First-principles data

| Crystal | System | Method | Remark | Desorption energy of the etching product [eV] |
|---|---|---|---|---|
| β-ZrF₄(100) decorated with a single ZrF₄ unit | reaction ZrBr4* → ZrBr4(g) at the added Zr atom (originally bonded to 6 F), surface area of 1.54 nm² per cell | ωB97M-V//r2SCAN+rVV10 | not checked against measurements; a state may be metastable | 1.47 |